Simulation summary

Q: What does HSE06 hybrid DFT give for a regular In-O bond near the interface of amorphous Al2O3 on amorphous In3GaZn2O8 (1.7 Å into the amorphous In3GaZn2O8 from interface 1, total charge 0, reaction: among the atoms of In-O + HF, a step that breaks In-O, Zn-O, O-Al and O-H and forms Ga-F, In-O, In-O and O-H) (remark: one path at one site in one model; not checked against measurements)?
A: The energy of the reaction-path starting point relative to the neutral site and HF at infinite separation is 0.34 eV and the energy change from the isolated neutral site and gaseous HF to the final state is -0.53 eV.